1. tetragonal Y3Ga2Ge3 (I4cm, tetragonal): r2SCAN wavelength of the reflectance dip 490 nm, reflectivity at the dip wavelength 51 %
2. orthorhombic Sc2TiNi3 (Immm, orthorhombic): r2SCAN wavelength of the reflectance dip 520 nm, reflectivity at the dip wavelength 46 %
3. simple hexagonal tin: r2SCAN wavelength of the reflectance dip 660 nm, reflectivity at the dip wavelength 78 %
4. monoclinic Ta9Nb2 (C2/m, monoclinic): r2SCAN wavelength of the reflectance dip 560 nm, reflectivity at the dip wavelength 37 %
5. TaV3Mo8 (Cmmm): r2SCAN wavelength of the reflectance dip 390 nm, reflectivity at the dip wavelength 56 %
6. BaMgSn (P4/nmm): r2SCAN wavelength of the reflectance dip 430 nm, reflectivity at the dip wavelength 44 %
7. monoclinic Y2AlSn (P2_1/m, monoclinic): r2SCAN wavelength of the reflectance dip 440 nm, reflectivity at the dip wavelength 39 %
8. tetragonal Li2PdAuCd4 (P4/mmm, tetragonal): r2SCAN wavelength of the reflectance dip 450 nm, reflectivity at the dip wavelength 41 %
9. hexagonal Ni2InAl (P6_3/mmc, hexagonal): r2SCAN wavelength of the reflectance dip 650 nm, reflectivity at the dip wavelength 42 %
10. tetragonal Mg5ZnGa (P4/mmm, tetragonal): r2SCAN wavelength of the reflectance dip 520 nm, reflectivity at the dip wavelength 77 %
11. monoclinic La6IrPt2Br3 (C2/m, monoclinic): r2SCAN+rVV10 wavelength of the reflectance dip 490 nm, reflectivity at the dip wavelength 24 %
12. rhombohedral MgNbNi2Sn2 (R3m, rhombohedral): r2SCAN wavelength of the reflectance dip 410 nm, reflectivity at the dip wavelength 45 %
13. Ru5Ga6 (Immm): r2SCAN wavelength of the reflectance dip 480 nm, reflectivity at the dip wavelength 40 %
14. Ti2Rh4Zn3 (P-3m1): r2SCAN wavelength of the reflectance dip 420 nm, reflectivity at the dip wavelength 51 %
15. La2GeN (Cmcm): r2SCAN wavelength of the reflectance dip 440 nm, reflectivity at the dip wavelength 35 %
16. cubic SrPd3O4 (Pm-3n, cubic): r2SCAN wavelength of the reflectance dip 560 nm, reflectivity at the dip wavelength 31 %
17. Cs6PdSb2 (R-3m): r2SCAN+rVV10 wavelength of the reflectance dip 620 nm, reflectivity at the dip wavelength 24 %
18. tetragonal Mg2Rh2P (P4/mbm, tetragonal): r2SCAN wavelength of the reflectance dip 460 nm, reflectivity at the dip wavelength 43 %
19. Mn6GeSi (P4/mmm): r2SCAN wavelength of the reflectance dip 420 nm, reflectivity at the dip wavelength 48 %
20. cubic perovskite SrTaO3 (Pm-3m): r2SCAN wavelength of the reflectance dip 420 nm, reflectivity at the dip wavelength 1 %
21. tetragonal LaRhGa4Ge2 (P4/mmm, tetragonal): r2SCAN wavelength of the reflectance dip 430 nm, reflectivity at the dip wavelength 53 %
22. tetragonal Y5Ru4Cu (P4/mmm, tetragonal): r2SCAN wavelength of the reflectance dip 410 nm, reflectivity at the dip wavelength 36 %
23. monoclinic Sc6C2NS3 (C2/m, monoclinic): r2SCAN wavelength of the reflectance dip 400 nm, reflectivity at the dip wavelength 28 %
24. orthorhombic Ag4SbS4 (Cmcm, orthorhombic): r2SCAN wavelength of the reflectance dip 660 nm, reflectivity at the dip wavelength 23 %